Calculated properties

Q: What does HSE12s give for Sc4Ir2Au (R-3m)?
A: The density of states within about 0.4 eV of the Fermi level is 0.463 states/eV per atom.